DFT results

1. Sr2ZnGa2 (space group C2/m): r²SCAN n(Zn 3d) per atom summed over filled states 10, normalized first moment of the occupied Zn 3d projected density of states about E_F -7.31 eV, n(Ga 4s) per atom summed over filled states 1.5, normalized first moment of the occupied Ga 4s projected density of states about E_F -6.02 eV, n(Ga 4p) per atom summed over filled states 3.1, normalized first moment of the occupied Ga 4p projected density of states about E_F -1.69 eV
2. Ba6Sb3As (space group P21/c): r2SCAN+rVV10 n(Ba 5p) per atom summed over filled states 6.0, occupied Ba 5p band centre relative to the VBM -13.23 eV, n(Sb 5s) per atom summed over filled states 1.8, occupied Sb 5s band centre relative to the VBM -7.45 eV, n(Sb 5p) per atom summed over filled states 4.9, occupied Sb 5p band centre relative to the VBM -0.63 eV
3. BaSn2Bi (space group Cmcm): r2SCAN+rVV10 n(Bi 6s) per atom summed over filled states 1.8, normalized first moment of the occupied Bi 6s projected density of states about E_F -10.60 eV, n(Bi 6p) per atom summed over filled states 3.6, normalized first moment of the occupied Bi 6p projected density of states about E_F -2.19 eV
4. Sc5Pb3 (space group P63/mcm): r²SCAN n(Sc 3d) per atom summed over filled states 1.8, normalized first moment of the occupied Sc 3d projected density of states about E_F -1.46 eV, n(Pb 6s) per atom summed over filled states 1.5, normalized first moment of the occupied Pb 6s projected density of states about E_F -9.19 eV, n(Pb 6p) per atom summed over filled states 3.4, normalized first moment of the occupied Pb 6p projected density of states about E_F -2.46 eV
5. Zr5NiRu4 (space group P4/mmm): r²SCAN n(Zr 4d) per atom summed over filled states 2.9, normalized first moment of the occupied Zr 4d projected density of states about E_F -2.84 eV, n(Ni 3d) per atom summed over filled states 8.7, normalized first moment of the occupied Ni 3d projected density of states about E_F -2.57 eV, n(Ru 4d) per atom summed over filled states 7.4, normalized first moment of the occupied Ru 4d projected density of states about E_F -2.80 eV
6. Sr2RuGa3 (space group P63/mmc): r²SCAN n(Ru 4d) per atom summed over filled states 7.6, normalized first moment of the occupied Ru 4d projected density of states about E_F -1.65 eV, n(Ga 4s) per atom summed over filled states 1.3, normalized first moment of the occupied Ga 4s projected density of states about E_F -6.06 eV, n(Ga 4p) per atom summed over filled states 2.4, normalized first moment of the occupied Ga 4p projected density of states about E_F -2.35 eV
7. CrW2O6 (space group P3): r2SCAN+U n(Cr 3d) per atom summed over filled states 4.1, occupied Cr 3d band centre relative to the VBM -3.44 eV, n(W 5d) per atom summed over filled states 3.4, occupied W 5d band centre relative to the VBM -4.86 eV, n(O 2p) per atom summed over filled states 4.9, occupied O 2p band centre relative to the VBM -5.11 eV
8. Mn4CoNi3Ge4 (space group Pm): r²SCAN n(Mn 3d) per atom summed over filled states 5.6, normalized first moment of the occupied Mn 3d projected density of states about E_F -3.13 eV, n(Co 3d) per atom summed over filled states 8.0, normalized first moment of the occupied Co 3d projected density of states about E_F -2.11 eV, n(Ni 3d) per atom summed over filled states 8.9, normalized first moment of the occupied Ni 3d projected density of states about E_F -2.35 eV
9. Ca5In4Ga (space group P4/mmm): r²SCAN n(In 5s) per atom summed over filled states 1.6, normalized first moment of the occupied In 5s projected density of states about E_F -5.30 eV, n(In 5p) per atom summed over filled states 2.7, normalized first moment of the occupied In 5p projected density of states about E_F -1.59 eV, n(Ga 4s) per atom summed over filled states 1.6, normalized first moment of the occupied Ga 4s projected density of states about E_F -5.83 eV
10. La3Gd5O12 (space group I212121): r²SCAN n(La 5d) per atom summed over filled states 1.2, occupied La 5d band centre relative to the VBM -1.95 eV, n(La 4f) per atom summed over filled states 0.2, occupied La 4f band centre relative to the VBM -0.95 eV, n(Gd 5d) per atom summed over filled states 1.2, occupied Gd 5d band centre relative to the VBM -1.89 eV
11. SrCrTi(PO4)3 (space group R3c): r2SCAN+U n(Cr 3d) per atom summed over filled states 4.0, occupied Cr 3d band centre relative to the VBM -2.08 eV, n(Ti 3d) per atom summed over filled states 1.9, occupied Ti 3d band centre relative to the VBM -4.65 eV, n(P 3p) per atom summed over filled states 1.0, occupied P 3p band centre relative to the VBM -5.71 eV
12. ZrPd9Te2 (space group P4/mmm): r²SCAN n(Te 5p) per atom summed over filled states 3.9, normalized first moment of the occupied Te 5p projected density of states about E_F -4.89 eV
13. Zr2NiAl8 (space group P4/mmm): r²SCAN n(Zr 4d) per atom summed over filled states 3.5, normalized first moment of the occupied Zr 4d projected density of states about E_F -2.79 eV, n(Ni 3d) per atom summed over filled states 8.9, normalized first moment of the occupied Ni 3d projected density of states about E_F -3.08 eV, n(Al 3p) per atom summed over filled states 2.1, normalized first moment of the occupied Al 3p projected density of states about E_F -4.04 eV
14. NiGaIO6 (space group P-31c): r²SCAN n(Ni 3d) per atom summed over filled states 8.2, occupied Ni 3d band centre relative to the VBM -1.43 eV, n(Ga 4s) per atom summed over filled states 0.5, occupied Ga 4s band centre relative to the VBM -6.61 eV, n(Ga 4p) per atom summed over filled states 0.7, occupied Ga 4p band centre relative to the VBM -4.67 eV
15. Tl2Pu3TeO12 (space group P-1): r2SCAN+U n(Tl 6s) per atom summed over filled states 1.8, occupied Tl 6s band centre relative to the VBM -3.43 eV, n(Tl 6p) per atom summed over filled states 0.4, occupied Tl 6p band centre relative to the VBM -2.54 eV, n(Pu 6d) per atom summed over filled states 1.5, occupied Pu 6d band centre relative to the VBM -4.12 eV
16. Rb2CaThTe4 (space group P2/m): r2SCAN+rVV10 n(Rb 4p) per atom summed over filled states 6.0, occupied Rb 4p band centre relative to the VBM -10.84 eV, n(Th 6d) per atom summed over filled states 2.3, n(Th 5f) per atom summed over filled states 0.6, occupied Th 5f band centre relative to the VBM -0.82 eV, n(Te 5s) per atom summed over filled states 1.8
17. Ni9CuGa2 (space group P4/mmm): r²SCAN n(Ni 3d) per atom summed over filled states 8.8, normalized first moment of the occupied Ni 3d projected density of states about E_F -2.00 eV, n(Cu 3d) per atom summed over filled states 9.7, normalized first moment of the occupied Cu 3d projected density of states about E_F -3.10 eV, n(Ga 4s) per atom summed over filled states 1.3, normalized first moment of the occupied Ga 4s projected density of states about E_F -7.64 eV
18. Tl3Zn2NiF9 (space group P-3m1): r2SCAN+U n(Tl 6s) per atom summed over filled states 1.9, occupied Tl 6s band centre relative to the VBM -1.85 eV, n(Tl 6p) per atom summed over filled states 0.5, occupied Tl 6p band centre relative to the VBM -3.62 eV, n(Zn 3d) per atom summed over filled states 10, occupied Zn 3d band centre relative to the VBM -4.14 eV
19. C10H18N2O2 (space group P-1): r2SCAN+rVV10 n(N 2p) per atom summed over filled states 3.2, occupied N 2p band centre relative to the VBM -3.81 eV
20. Ba2Pt3AuBi4 (space group P-4m2): r2SCAN+rVV10 n(Ba 5p) per atom summed over filled states 6.0, normalized first moment of the occupied Ba 5p projected density of states about E_F -13.74 eV, n(Pt 5d) per atom summed over filled states 9.2, normalized first moment of the occupied Pt 5d projected density of states about E_F -3.04 eV, n(Au 5d) per atom summed over filled states 9.7, normalized first moment of the occupied Au 5d projected density of states about E_F -4.69 eV
21. La2Rh4CuGa3 (space group P-4m2): r²SCAN n(Cu 3d) per atom summed over filled states 9.7, normalized first moment of the occupied Cu 3d projected density of states about E_F -2.64 eV, n(Ga 4s) per atom summed over filled states 1.2, normalized first moment of the occupied Ga 4s projected density of states about E_F -6.82 eV, n(Ga 4p) per atom summed over filled states 2.0, normalized first moment of the occupied Ga 4p projected density of states about E_F -2.88 eV
22. Sr2Pd3AuBi4 (space group P-4m2): r2SCAN+rVV10 n(Bi 6p) per atom summed over filled states 3.7, normalized first moment of the occupied Bi 6p projected density of states about E_F -3.10 eV
23. La2NiPt3Ge4 (space group P-4m2): r²SCAN n(Pt 5d) per atom summed over filled states 8.9, normalized first moment of the occupied Pt 5d projected density of states about E_F -4.02 eV, n(Ge 4s) per atom summed over filled states 1.4, normalized first moment of the occupied Ge 4s projected density of states about E_F -9.11 eV, n(Ge 4p) per atom summed over filled states 2.8, normalized first moment of the occupied Ge 4p projected density of states about E_F -3.62 eV
24. MoAgZn2 (space group P4/mmm): r²SCAN n(Mo 4d) per atom summed over filled states 5.7, normalized first moment of the occupied Mo 4d projected density of states about E_F -2.41 eV, n(Ag 4d) per atom summed over filled states 9.9, normalized first moment of the occupied Ag 4d projected density of states about E_F -5.25 eV, n(Zn 3d) per atom summed over filled states 10, normalized first moment of the occupied Zn 3d projected density of states about E_F -7.54 eV